AsNbO4 (I41/a); PBEsol; mean electron effective mass: 0.70 m_e
Y2Cu3Si (R-3m); PET-OMat-S (machine-learned potential); volume: 17.0 Å³/atom